| Compound | Space group | System | Theory | Remark | Result |
|---|---|---|---|---|---|
| rhombohedral Rh2Co5 | #166 | (11-20)-oriented surface, thickness t = 5.1 Å | DFT (r2SCAN) | - | magnetic moment per atom 1.65 μB per atom |
| KBa2BiO5 | Immm | - | hybrid DFT (HSE06) | - | mean atomic volume 18.7 Å³/atom |
| monoclinic TiNbN2 | #10 | neutral vacancy on the Nb sublattice (site 1 of 2), calculated in a cell of 24 atoms | TPSS | - | electronic DOS in a window of about ±0.4 eV centered on the Fermi energy 0.375 states/eV per atom |
| Cd4FeOTe3Se | P1 | - | DFT (r2SCAN) | doubtful: the run may have ended in a false, metastable or unconverged electronic or spin state | computed band gap 0.00 eV |
| VPd2 | - | (100)-oriented slab, with a thickness of about 12 Å | DFT (PBEsol) | - | a 3.760 Å; b 8.186 Å; avg. NN distance r_NN 2.585 Å; thickness d from the bottommost to the topmost atom 10.75 Å |
| triclinic K2B4BiPO12 | #2 | - | DFT (r2SCAN) | - | ΔE_mix vs. R-3 KB2BiO6 and R-3 KB2PO6 24.41 meV/atom |
| Sr3Mg2Au3Sn | Amm2 | (010) surface, 13.5 Å film | MACE-MPA-0 (machine-learned potential) | - | surface formation energy 0.65 J/m^2 |
| tetragonal CaLaSe2 | #141 | substitutional Br on the Se site, sublattice concentration 1/16 | DFT (r2SCAN) | - | electronic DOS in a window of about ±0.4 eV centered on the Fermi energy 0.409 states/eV per atom |
| triclinic Zr5S2 | #2 | neutral vacancy on the Zr sublattice (3-fold site), 28-atom host supercell, S-rich regime | PET-MAD-S 1.6 (machine-learned potential) | - | ΔE_f 0.91 eV |
| Cs2MnBr6 | Fm-3m | (111) surface, 12.2 Å film | DFT (r2SCAN) | - | electron affinity (EA) 5.42 eV |
| SnGe4Si | P1 | - | hybrid DFT (HSE06) | - | electronic DOS in a window of about ±0.4 eV centered on the Fermi energy 0.015 states/eV per atom |
| monoclinic Ca3Pt7Zn2 | #12 | - | r²SCAN+D3(BJ)-ATM | - | electronic DOS in a window of about ±0.4 eV centered on the Fermi energy 0.470 states/eV per atom |
| rocksalt gallium(III) phosphide | #225 | neutral P-on-Ga antisite defect, 32-atom host supercell, Ga-rich regime | DFT (PBEsol) | - | ΔE_f 0.36 eV |
| monoclinic AgNi3In | #12 | - | TM | - | electronic DOS in a window of about ±0.4 eV centered on the Fermi energy 0.963 states/eV per atom; spin polarization near E_F -17.79 %; largest on-site spin moment 0.316 μB |
| delafossite PdCoO2 | #166 | substitutional Nb on the Co site, sublattice concentration 1/7 | DFT (r2SCAN) | - | a 2.854 Å; c lattice constant 18.12 Å; average distance from the dopant site to its 6 nearest neighbors 2.004 Å; volumetric strain based on volume per atom 4.173 % |
| cubic Ti3Se | #223 | - | SG4 | - | E_form -0.48 eV per atom |